DFT results

We ran r²SCAN on intermetallic ZrFe4Pd (space group F-43m, #216) and found that its magnetic moment is 1.60 μB per atom.

We ran r2SCAN+rVV10 on Na2(NH3)3BC3N3 (space group Cmc21) and found that its field gradient Vzz (B) is -0.93 ×10²¹ V/m², its field gradient's asymmetry (B) is 0.08, its quadrupole coupling size (B) is 0.913 MHz and its highest NQR line (B) is 0.457 MHz.